crystal & space group & system & functional & calculated largest spacing between adjacent energy levels near the Fermi level [eV] & calculated HOMO-LUMO gap [eV] \\
\hline
monoclinic Cd4Hg2Se5Te & No. 8 & neutral Te antisite on the Se site (TeSe) (site 5 of 5), 36-atom simulation cell & HISS & 1.130 & 1.130 \\